Computed values

| Compound | Symmetry | Theory | Remark | Hole effective mass (harmonic mean over directions) [mₑ] |
|---|---|---|---|---|
| strontium magnesium fluoride (SrMgF4) | Pmn2_1, no. 31 | LDA | - | 1.892 |
| In2HfGeO7 | Cm | PBE | doubtful | 2.147 |
| GaAlO3 | Cm, no. 8 | PBE | - | 4.059 |
| Ba2HfPbO6 | P4/mmm, no. 123 | PBE | doubtful: the gap is so narrow that the bands may be inverted | 1.683 |